* Mo2Ir3B5 in Imm2: rev-vdW-DF2 near-Fermi-level density of states (DOS, window half-width ≈ 0.4 eV) 0.358 states/eV per atom